DFT results

- Hf2Ti3N5 (R-3m), C substituting for N (next to 6 Hf), 20% C: DFT-PBE cell parameter a 3.124 angstrom, mean dopant-site bond length (CN = 6) 2.249 angstrom, relative change in mean atomic volume 1.618 %
- Ni3Al4 (C2/m): EAM (force field) V/N 14 A^3/atom
- Al2As3In2P (#8), (010) surface, 4.1 Å film: PBEsol+D3 (remark: doubtful: it includes the strain energy of another functional's geometry) surface energy 0.7 J/m²
- Ti3Sb (Pm-3n), In substituting for Sb, 1 in 8: MACE-MPA-0 (machine-learned potential) ΔE_sub 1.1 eV